r2SCAN gives RuGe2 [C2/m] an intensity reflection coefficient at 450 nm of 50 %, an intensity reflection coefficient at 550 nm of 49 %, an intensity reflection coefficient at 633 nm of 50 % and an intensity reflection coefficient at 650 nm of 50 %. r2SCAN+rVV10 gives PtGeF6 [C2/m] a hole effective mass at 20° from the normal to the bc plane of 9.9 m_0, an effective mass of holes in the b direction of 13 m_0 and a mh* (20° from c) of 18 m_0. r2SCAN gives BaO2 [Pnma] a 5p orbital population per Ba atom (occupied states) of 5.9, a VBM-referenced center of mass of the occupied Ba 5p partial DOS of -11.46 eV, a 2p orbital population per O atom (occupied states) of 4.7 and a VBM-referenced center of mass of the occupied O 2p partial DOS of -3.04 eV. r2SCAN+rVV10 gives Sr3Ni2Sb4 [C2/m] a 3d orbital population per Ni atom (occupied states) of 9.1, a barycentre of the filled part of the Ni 3d band referenced to the Fermi energy of -1.55 eV, a 5s orbital population per Sb atom (occupied states) of 1.7, a barycentre of the filled part of the Sb 5s band referenced to the Fermi energy of -9.77 eV, a 5p orbital population per Sb atom (occupied states) of 4.1 and a barycentre of the filled part of the Sb 5p band referenced to the Fermi energy of -3.06 eV. r2SCAN predicts that LaNi2Ge [P63/mmc] has a first-neighbor distance r(Ni–Ge) of 2.41 angstrom and a first-neighbor distance r(La–Ni) of 2.91 angstrom. r2SCAN+rVV10 shifted to the HSE06 gap predicts that FrHBrCl [Pm] has a threshold energy for direct absorption of 1 per micrometer of 5.57 eV, a theoretical absorption onset relative to the band gap of 0.06 eV, a threshold energy for direct absorption of 10 per micrometer of 6.56 eV, an optical absorption coefficient for vertical transitions at a wavelength of 589 nm of 0.00 per μm and a maximum theoretical PV efficiency for a 0.5-micrometer-thick absorber (direct absorption only) of 0.0 %. r2SCAN predicts that Ba2CuAu6Bi [C2/m] has a density of states at the Fermi energy of 0.34 per eV per atom. r2SCAN predicts that Ba3SrBiO6 [R-3] has a mean Bader effective charge QB of Ba of 1.54 e, a mean Bader effective charge QB of Sr of 1.54 e, a mean Bader effective charge QB of Bi of 2.06 e and a mean Bader effective charge QB of O of -1.37 e. r2SCAN gives La2FeGa6 [Fm-3m] a N_5d(EF) of La in states/(eV·La atom) of 0.31, a N_4f(EF) of La in states/(eV·La atom) of 0.093, a N_3d(EF) of Fe in states/(eV·Fe atom) of 0.76, a N_4s(EF) of Ga in states/(eV·Ga atom) of 0.035 and a N_4p(EF) of Ga in states/(eV·Ga atom) of 0.17. r2SCAN predicts that DyPS4 [I41/acd] has a zz component of the P electric-field-gradient tensor in its principal axis system of 0.46 ×10²¹ V/m² and a phosphorus electric field gradient (EFG) asymmetry parameter of 0.67. r2SCAN+rVV10 predicts that RbPo [Pbam] has a formation energy from the elements of -0.90 eV per atom. r2SCAN gives Sc3Fe [Pnma] a net spin moment of 0.00 Bohr magnetons per atom. r2SCAN gives CaVO2(PO4) [P21/c] a mean Bader effective charge QB of Ca of 1.69 e, a mean Bader effective charge QB of V of 2.33 e, a mean Bader effective charge QB of P of 3.87 e and a mean Bader effective charge QB of O of -1.32 e. r2SCAN gives V5Ru6Ir [Immm] a second-order elastic constant C44 of 108 GPa, a second-order elastic constant C55 of 151 GPa and a second-order elastic constant C66 of 122 GPa. r2SCAN gives La12Ru3In2 [I4/mmm] a 5s orbital population per In atom (occupied states) of 1.2, a barycentre of the filled part of the In 5s band referenced to the Fermi energy of -5.42 eV, a 5p orbital population per In atom (occupied states) of 2.2 and a barycentre of the filled part of the In 5p band referenced to the Fermi energy of -1.32 eV. r2SCAN gives HfTiMn2 [Fm-3m] a net spin moment of 0.89 Bohr magnetons per atom. r2SCAN+U+rVV10 shifted to the HSE06 gap predicts that K2MnI2Br2 [C2/m] has a threshold energy for direct absorption of 1 per micrometer of 4.56 eV, a theoretical absorption onset relative to the band gap of 0.39 eV, a threshold energy for direct absorption of 10 per micrometer of 4.86 eV, an optical absorption coefficient for vertical transitions at a wavelength of 589 nm of 0.00 per μm and a maximum theoretical PV efficiency for a 0.5-micrometer-thick absorber (direct absorption only) of 0.0 %. r2SCAN+U predicts that CaFe2O2(AsO4)2 [C2/m] has an electron band mass of 7.90 m_0. r2SCAN+rVV10 shifted to the HSE06 gap predicts that C5H3BrO2 [Pna21] has a real part of the refractive index for E ∥ a at 589 nm of 1.88, a refractive index along the b axis at 589 nm of 2.03 and a refractive index at 589 nm for light polarized along c of 1.75. r2SCAN gives HfZr2N3 [Immm] a modulus of elasticity in shear of 162 GPa, a modulus of elasticity of 405 GPa, a ν of 0.25, a calculated density of 9.37 g cm⁻³, a K of 269 GPa and an AU of 0.39. r2SCAN+rVV10 gives Y2H2BrCl3 [P3m1] a formation energy from the elements of -2.02 eV per atom. r2SCAN gives ScAgSn [P63mc] a mean Bader effective charge QB of Sc of 1.54 e, a mean Bader effective charge QB of Ag of -0.84 e and a mean Bader effective charge QB of Sn of -0.69 e. r2SCAN+rVV10 gives C14H13BN6ORuS [P-1] a zz component of the Ru electric-field-gradient tensor in its principal axis system of 9.46 ×10²¹ V/m², a ruthenium electric field gradient (EFG) asymmetry parameter of 0.41, a modulus of the ruthenium nuclear quadrupole coupling e²Qq/h of 105 MHz, a highest Ru NQR frequency of 30.6 MHz, a zz component of the B electric-field-gradient tensor in its principal axis system of -1.39 ×10²¹ V/m² and a boron electric field gradient (EFG) asymmetry parameter of 0.11. r2SCAN+rVV10 gives RbAgPuSeS2 [P21/m] a barycentre of the filled part of the Pu 5f band referenced to the Fermi energy of -1.70 eV, a 4p orbital population per Se atom (occupied states) of 4.7, a barycentre of the filled part of the Se 4p band referenced to the Fermi energy of -2.22 eV, a 3p orbital population per S atom (occupied states) of 4.6 and a barycentre of the filled part of the S 3p band referenced to the Fermi energy of -2.64 eV.